Computed values

Crystal; Symmetry; Functional; Mean atomic volume [Å^3/atom]
Zn2Co3IrS8; P4332; r²SCAN; 16.2
TcTiO4; P21212; r2SCAN+U; 10.6